Simulation summary

compound, case, theory, remark, dissociation energy at 0 K [eV]
unimolecular decomposition of the free SnH2(CO) cation to H + SnH(CO)⁺, -, ωB97M-V//ωB97X-D3(BJ), not checked against measurements, 1.45
gas-phase bond cleavage in SnBrI3⁻ yielding SnI3 + Br⁻, -, ωB97M-V//ωB97X-D3(BJ), not checked against measurements, 2.30
gas-phase reaction CoOI2⁻ → CoOI⁻ + I, -, ωB97M-V//ωB97X-D3(BJ), not checked against measurements, 2.21
the gas-phase dissociation V(iPr)Cl3⁺ (rearranged) → V(iPr)Cl2 + Cl⁺, -, ωB97M-V//ωB97X-D3(BJ), not checked against measurements, 8.11
gas-phase dissociation Ir(MeCp)(C4H6)⁺ → Ir(C4H6)⁺ + MeCp, ligand: butadiene, ωB97M-V//ωB97X-D3(BJ), not checked against measurements, 5.01
gas-phase dissociation GaMeCl2⁻ → GaMeCl + Cl⁻, -, ωB97M-V//ωB97X-D3(BJ), not checked against measurements, 1.92
gas-phase dissociation W(vinyl)Cl5⁻ → WCl5⁻ + C2H3, -, ωB97M-V//ωB97X-D3(BJ), not checked against measurements; far from the other functionals, 1.74
gas-phase reaction RuH(CO)⁻ → Ru(CO)⁻ + H, -, ωB97M-V//ωB97X-D3(BJ), not checked against measurements; a ground state's spin is unsure, 2.89
the gas-phase dissociation C2H3Cl⁺ → CH2CCl + H⁺, parent molecule: chloroethylene, ωB97M-V//ωB97X-D3(BJ), not checked against measurements, 8.34
gas-phase dissociation AlH3(SMe2)⁺ → AlH3 + Me2S⁺, -, ωB97M-V//ωB97X-D3(BJ), not checked against measurements, 0.61
gas-phase dissociation GaMe2(vinyl)⁺ → GaMe(vinyl) + CH3⁺, -, ωB97M-V//ωB97X-D3(BJ), not checked against measurements, 4.36
the gas-phase dissociation InF(NH2)⁺ → InF⁺ + NH2, -, ωB97M-V//ωB97X-D3(BJ), not checked against measurements, 3.09